Calculated properties

Al2SbP [P-4m2] by DFT (r2SCAN) (remark: doubtful: it includes the strain energy of another functional's geometry) → E_mix (ref. AlP and AlSb, both F-43m) 76.63 meV/atom